[LDA on r2SCAN+rVV10 geometries] free-standing α-Al2O3(01-12) slab (corundum, R-3c) with 8 cation layers, indexed with a 4.8 × 4.8 × 13.0 Å unit cell, 2×2 lateral cell, unpassivated faces, 1 La at Al sites per 97 Å² cell, dopants in the innermost layers (remark: not checked against measurements): solution energy (taking up hexagonal La2O3 and giving off corundum) = 3.715 eV per La, absolute change in vacuum-level offset upon doping = 0.29 eV
[r2SCAN on r2SCAN+rVV10 geometries] (101)-oriented α-cristobalite SiO2 with surface concentrations of 2.4 × 10¹⁴ OSi(CH3)3/cm² and 2.4 × 10¹⁴ OH/cm², O atom (in a molecule with no bond to the surface; bonded to C and Si; one of 3 alike) of intact adsorbed (3-aminopropyl)triethoxysilane, surface concentration Γ = 0.61 nm⁻² (remark: one of several forms of this termination): Bader effective charge of oxygen in the ground state = -1.39 e, Bader charge on core-ionised O, counting the hole's positive charge = -0.78 e, ΔN_Bader of the adsorbate (core-hole state minus ground state, overestimates charge transfer) = 0.06, CLS_max − CLS_min for O 1s over like atoms (initial state) = 0.09 eV